wurtzite GaN with Y on 33.3% of the cation sites, (0001) film at +3% biaxial strain, one quasi-random Ga32Y16N48 cell, single domain / DFT (PBEsol) (remark: not checked against measurements) / C11 205 GPa / C12 103 GPa / C13 99 GPa / C33 183 GPa / C44 73 GPa
Gd-doped polar orthorhombic Hf0.5Zr0.5O2 (Pca2₁) with Gd on 6.25% of cation sites and charge-compensating vacancies on 1.56% of O sites, (111) layer strained biaxially by +2%, random alloy modelled by a single Hf15Zr15Gd2O63 SQS, no domain walls, long axis as 1 and polarization direction as 3, fluorite taken as the nonpolar reference / DFT (PBEsol) (remark: not checked against measurements) / C11 289 GPa / C22 350 GPa / C33 350 GPa / C23 109 GPa / C13 83 GPa / C12 105 GPa
AlN (wurtzite), Ca content 12.5% and Ti content 12.5% of cation sites, unstressed single-domain crystal, disorder represented by a single Al36Ca6Ti6N48 quasirandom cell / r2SCAN meta-GGA (remark: not checked against measurements) / C11 309 GPa / C12 138 GPa / C13 113 GPa / C33 267 GPa / C44 95 GPa
Cr-doped polar orthorhombic ZrO2 (Pca2₁) with Cr on 18.8% of cation sites and charge-compensating vacancies on 4.69% of O sites, zero stress, single Zr26Cr6O61 SQS, single domain, axis 1 ∥ long axis, axis 3 ∥ P (fluorite reference) / r2SCAN meta-GGA (remark: not checked against measurements; the polar phase is strongly distorted) / C11 253 GPa / C22 353 GPa / C33 334 GPa / C23 115 GPa / C13 78 GPa / C12 110 GPa
wurtzite ZnO containing 16.7 at.% strontium relative to total cations, unstressed single-domain crystal, disorder represented by a single Zn40Sr8O48 quasirandom cell / DFT (PBEsol) (remark: not checked against measurements) / C11 164 GPa / C12 104 GPa / C13 94 GPa / C33 159 GPa / C44 30 GPa
wurtzite AlN containing 16.7 at.% lutetium relative to total cations, (0001) film, +2% biaxial strain, one Al40Lu8N48 SQS, single-domain / r2SCAN meta-GGA (remark: not checked against measurements) / C11 308 GPa / C12 118 GPa / C13 114 GPa / C33 249 GPa / C44 114 GPa
wurtzite AlN containing 8.33 at.% scandium relative to total cations, (0001) film, +3% biaxial strain, one Al44Sc4N48 SQS, single-domain / r2SCAN meta-GGA (remark: not checked against measurements) / C11 329 GPa / C12 104 GPa / C13 111 GPa / C33 247 GPa / C44 129 GPa
wurtzite GaN containing 16.7 at.% lutetium relative to total cations, unstressed single-domain crystal, disorder represented by a single Ga40Lu8N48 quasirandom cell / r2SCAN meta-GGA (remark: not checked against measurements) / C11 300 GPa / C12 132 GPa / C13 112 GPa / C33 294 GPa / C44 81 GPa
wurtzite AlN containing 8.33 at.% gadolinium relative to total cations, (0001) film, -2% biaxial strain, one Al44Gd4N48 SQS, single-domain / DFT (PBEsol) (remark: not checked against measurements) / C11 356 GPa / C12 158 GPa / C13 119 GPa / C33 352 GPa / C44 87 GPa
wurtzite GaN containing 8.33 at.% antimony relative to total cations, unstressed single-domain crystal, disorder represented by a single Ga44Sb4N48 quasirandom cell / DFT-LDA (remark: not checked against measurements) / C11 304 GPa / C12 119 GPa / C13 104 GPa / C33 356 GPa / C44 85 GPa
wurtzite-type Al0.83Sc0.17N containing O at 6.25% of anion sites and charge-balancing cation vacancies at 2.08% of cation sites, unstressed single-domain crystal, disorder represented by a single Al39Sc8N45O3 quasirandom cell / DFT (PBEsol) (remark: not checked against measurements) / C11 316 GPa / C12 138 GPa / C13 119 GPa / C33 240 GPa / C44 98 GPa
wurtzite GaN containing 12.5 at.% scandium relative to total cations, unstressed single-domain crystal, disorder represented by a single Ga42Sc6N48 quasirandom cell / r2SCAN meta-GGA (remark: not checked against measurements) / C11 326 GPa / C12 134 GPa / C13 109 GPa / C33 329 GPa / C44 88 GPa
Pca21-phase HfO2 doped with 6.25% Y and 3.12% Ti (cation-site basis) and containing 1.56% compensating O vacancies (O-site basis), zero stress, single Hf29Y2TiO63 SQS, single domain, axis 1 ∥ long axis, axis 3 ∥ P (fluorite reference) / DFT-LDA (remark: not checked against measurements) / C11 406 GPa / C22 401 GPa / C33 399 GPa / C23 141 GPa / C13 136 GPa / C12 167 GPa
polar orthorhombic (Pca21) ZrO2 with Sc on 6.25% of the cation sites and F on 3.12% of the anion sites, stress-free, one quasi-random Zr30Sc2O62F2 cell, single domain, axis 1 the long one and 3 along the polarization as counted from fluorite / DFT (PBEsol) (remark: not checked against measurements) / C11 358 GPa / C22 367 GPa / C33 361 GPa / C23 124 GPa / C13 108 GPa / C12 141 GPa
Pca2₁ Hf0.5Zr0.5O2 with 6.25% Ce on the cation sites, (001) layer strained biaxially by +2%, random alloy modelled by a single Hf15Zr15Ce2O64 SQS, no domain walls, long axis as 1 and polarization direction as 3, fluorite taken as the nonpolar reference / r2SCAN+rVV10 (remark: not checked against measurements) / C11 253 GPa / C22 366 GPa / C33 348 GPa / C23 111 GPa / C13 73 GPa / C12 80 GPa
cation-deficient wurtzite AlN with 2.08% of cation sites vacant to compensate Si on 6.25% of cation sites, (0001) film, +3% biaxial strain, one Al44Si3N48 SQS, single-domain / DFT-LDA (remark: not checked against measurements) / C11 333 GPa / C12 99 GPa / C13 106 GPa / C33 265 GPa / C44 123 GPa
wurtzite ZnO with Mg on 50% of the cation sites, with the dopants filling adjacent basal planes in turn, stress-free, Zn24Mg24O48 cell, single domain / HSE06 hybrid DFT (remark: not checked against measurements) / C11 210 GPa / C12 112 GPa / C13 98 GPa / C33 183 GPa / C44 50 GPa
wurtzite GaN containing 25 at.% scandium relative to total cations, (0001) film, -1% biaxial strain, one Ga36Sc12N48 SQS, single-domain / r2SCAN meta-GGA (remark: not checked against measurements) / C11 310 GPa / C12 148 GPa / C13 121 GPa / C33 292 GPa / C44 77 GPa
wurtzite Al0.67Sc0.33N containing 16.7 at.% lanthanum relative to total cations, (0001) film, -3% biaxial strain, one Al24Sc16La8N48 SQS, single-domain / r2SCAN+rVV10 (remark: not checked against measurements) / C11 202 GPa / C12 130 GPa / C13 115 GPa / C33 230 GPa / C44 47 GPa
Sc-doped polar orthorhombic HfO2 (Pca2₁) with Sc on 6.25% of cation sites and charge-compensating vacancies on 1.56% of O sites, (001) layer strained biaxially by +1%, random alloy modelled by a single Hf30Sc2O63 SQS, no domain walls, long axis as 1 and polarization direction as 3, fluorite taken as the nonpolar reference / r2SCAN meta-GGA (remark: not checked against measurements) / C11 317 GPa / C22 389 GPa / C33 387 GPa / C23 121 GPa / C13 90 GPa / C12 111 GPa
La-doped polar orthorhombic Hf0.5Zr0.5O2 (Pca2₁) with La on 6.25% of cation sites and charge-compensating vacancies on 1.56% of O sites, (111) layer strained biaxially by +1%, random alloy modelled by a single Hf15Zr15La2O63 SQS, no domain walls, long axis as 1 and polarization direction as 3, fluorite taken as the nonpolar reference / DFT-LDA (remark: not checked against measurements) / C11 356 GPa / C22 365 GPa / C33 361 GPa / C23 125 GPa / C13 115 GPa / C12 141 GPa
polar orthorhombic (Pca21) ZrO2 with Y on 6.25% of the cation sites, Ge on 3.12% of the cation sites and compensating vacancies on 1.56% of the O sites, stress-free, one quasi-random Zr29Y2GeO63 cell, single domain, axis 1 the long one and 3 along the polarization as counted from fluorite / r2SCAN+rVV10 (remark: not checked against measurements) / C11 326 GPa / C22 378 GPa / C33 378 GPa / C23 127 GPa / C13 107 GPa / C12 134 GPa
Pca2₁ HfO2 with 18.8% Ti on the cation sites, zero stress, single Hf26Ti6O64 SQS, single domain, axis 1 ∥ long axis, axis 3 ∥ P (fluorite reference) / r2SCAN+rVV10 (remark: not checked against measurements) / C11 286 GPa / C22 386 GPa / C33 379 GPa / C23 110 GPa / C13 60 GPa / C12 96 GPa
wurtzite Al0.83Sc0.17N containing 8.33 at.% gallium relative to total cations, unstressed single-domain crystal, disorder represented by a single Al36Sc8Ga4N48 quasirandom cell / r2SCAN meta-GGA (remark: not checked against measurements) / C11 347 GPa / C12 143 GPa / C13 121 GPa / C33 293 GPa / C44 107 GPa